First-principles data

At the r2SCAN+rVV10 level, Pm-3m Ti3InN(100) grown on F-43m AlAs(110) shows a shortest distance across the interface of 2.11 Å and an interface dipole of -1.02 eV.